First-principles data

Q: What does WC give for NbO (niobium(II) oxide) (space group R3̄m)?
A: The density of states within about 0.2 eV of the Fermi level is 0.463 states/eV per atom and the mean Fermi velocity is 7.266 10⁵ m/s.

Q: What does r²SCAN give for TaRhCo (space group P6₃/mmc) (+3% (0001) biaxial strain)?
A: The density of states within about 0.2 eV of the Fermi level is 0.969 states/eV per atom, the energy relative to the unstrained cell is 40.38 meV/atom and the mean in-plane stress, positive in tension is 14.99 GPa.

Q: What does HSE give for CoPd₃ (space group P4/mmm) (-2% (001) biaxial strain)?
A: The density of states within about 0.2 eV of the Fermi level is 0.327 states/eV per atom, the spin polarisation near the Fermi level is -29.75 %, the largest spin moment on one atom is 2.490 μB, the energy relative to the unstrained cell is 5.881 meV/atom and the mean in-plane stress, positive in tension is -4.236 GPa.
When unstrained CoPd3 (phase not stated) is measured, the ordered moment is 1.92 μB (for Co, neutron diffraction).

Q: What does rev-vdW-DF2 give for Ru₃Zn (space group Pmmm)?
A: The density of states within about 0.2 eV of the Fermi level is 0.991 states/eV per atom and the mean Fermi velocity is 3.929 10⁵ m/s.

Task: estimate the GGA-PBEsol result for MgHfCuZn (space group F4̄3m).
Answer: density of states within about 0.2 eV of the Fermi level 0.399 states/eV per atom, mean Fermi velocity 6.274 10⁵ m/s, shear modulus (Hill average) 54.94 GPa, Young's modulus (Hill average) 140.5 GPa, elastic constant C11 149.4 GPa and elastic constant C12 83.99 GPa

Task: estimate the revTPSS result for Ti₂ZnN (space group P6₃/mmc).
Answer: density of states within about 0.2 eV of the Fermi level 0.533 states/eV per atom

Task: estimate the r²SCAN-L result for WB₂ (tungsten diboride) (space group R3̄m).
Answer: density of states within about 0.2 eV of the Fermi level 0.127 states/eV per atom

Q: What does DFT-LDA give for W₅Ru (space group Cmmm)?
A: The density of states within about 0.2 eV of the Fermi level is 0.891 states/eV per atom.

Task: estimate the r²SCAN+SOC result for Hf₂Ti₃Pt (space group R3̄m).
Answer: density of states within about 0.2 eV of the Fermi level 1.224 states/eV per atom

Q: What does r²SCAN-L give for TiNi₂Si (space group P6₃/mmc) (constrained to the ScNi₂Si lattice)?
A: The density of states within about 0.2 eV of the Fermi level is 0.900 states/eV per atom.

Q: What does r²SCAN give for Ag₂NiSn (space group P4/mmm) (constrained to the Cu₂NiSn lattice)?
A: The density of states within about 0.2 eV of the Fermi level is 0.359 states/eV per atom, the mean Fermi velocity is 8.550 10⁵ m/s, the largest spin moment on one atom is 0.000 μB, the Drude plasma energy (mean over directions) is 7.594 eV, the Drude plasma energy (in the basal plane) is 7.939 eV and the Drude plasma energy (along c) is 6.851 eV.

Task: estimate the DFT-LDA result for NbO-type tungsten mononitride.
Answer: density of states within about 0.2 eV of the Fermi level 0.295 states/eV per atom

Task: estimate the r²SCAN+SOC result for Mn₈N (space group Fm3̄m).
Answer: density of states within about 0.2 eV of the Fermi level 0.928 states/eV per atom, largest spin moment on one atom 3.860 μB and largest orbital moment on one atom, in size 0.003 μB

Task: estimate the OFR2 result for ZrV₃ (space group Fm3̄m) (constrained to the TiV₃ lattice).
Answer: density of states within about 0.2 eV of the Fermi level 1.520 states/eV per atom and mean Fermi velocity 3.656 10⁵ m/s

Task: estimate the GGA-PBEsol result for Fe₂Zn₃ (space group P3̄m1).
Answer: density of states within about 0.2 eV of the Fermi level 0.729 states/eV per atom, spin polarisation near the Fermi level -38.35 %, elastic constant C11 162.6 GPa, elastic constant C12 119.3 GPa, elastic constant C13 40.36 GPa and elastic constant C33 240.5 GPa

Task: estimate the OFR2 result for SrMgAu2In2 (space group P-3m1).
Answer: density of states within about 0.2 eV of the Fermi level 0.382 states/eV per atom

Q: What does r²SCAN+rVV10 give for Ru2NiCu (space group R-3m)?
A: The density of states within about 0.2 eV of the Fermi level is 1.185 states/eV per atom and the mean Fermi velocity is 3.367 10⁵ m/s.

Task: estimate the vdW-DF2 result for NbAl (space group P6₃/mmc).
Answer: density of states within about 0.2 eV of the Fermi level 0.654 states/eV per atom, mean Fermi velocity 4.709 10⁵ m/s, Drude plasma energy (mean over directions) 4.932 eV, Drude plasma energy (in the basal plane) 5.406 eV, Drude plasma energy (along c) 3.810 eV and resistivity times mean free path, ρλ (mean over directions) 10.88 10⁻¹⁶ Ω m²

Task: estimate the HSE result for Hf4AlC2Te (space group P-6m2).
Answer: density of states within about 0.2 eV of the Fermi level 0.152 states/eV per atom

Q: What does HSE03+SOC give for Sn₂HfTe₆ (space group C2/m) (constrained to the Sn₂TiTe₆ lattice)?
A: The density of states within about 0.2 eV of the Fermi level is 0.505 states/eV per atom.

Q: What does DFT-LDA give for Ta₇Mo (space group Cmmm)?
A: The density of states within about 0.2 eV of the Fermi level is 1.125 states/eV per atom.

Task: estimate the WC result for Lu₃GaN (space group Pm3̄m) (constrained to the Sc₃GaN lattice).
Answer: density of states within about 0.2 eV of the Fermi level 0.289 states/eV per atom

Q: What does TM give for beta-MoNi₄?
A: The density of states within about 0.2 eV of the Fermi level is 1.038 states/eV per atom.

Q: What does GGA-PBEsol give for MgY2Ag (space group P4/mmm)?
A: The density of states within about 0.2 eV of the Fermi level is 1.000 states/eV per atom, the mean Fermi velocity is 2.630 10⁵ m/s, the shear modulus (Hill average) is 28.17 GPa, the Young's modulus (Hill average) is 72.13 GPa, the elastic constant C11 is 84.41 GPa and the elastic constant C12 is 48.71 GPa.